Simulation summary

formula & case & functional & remark & electric quadrupole interaction constant C_Q(⁶⁷Zn) [MHz] \\
\hline
low-density non-crystalline InGaZnO$_4$ (mass density 5.24 g/cm³) & Zn atom (bonded to 5 O at 2.00 to 2.27 Å) (the lower in coupling of 2 such), sample 6, generated by quenching, no defect introduced & r²SCAN with semicore states & such values missed their lab check; a learned potential made the glass & -11.0 \\